## Ti2CN (space group P-3m1, trigonal), +1.5% uniaxial deformation along [0001]
GGA-PBE results
average DOS within approximately ±0.2 eV of the Fermi level: 0.405 states/eV per atom
average Fermi velocity: 3.814 10⁵ m/s
total energy per atom referenced to zero strain: 3.492 meV per atom
axial stress under uniaxial loading (tensile positive): 7.687 GPa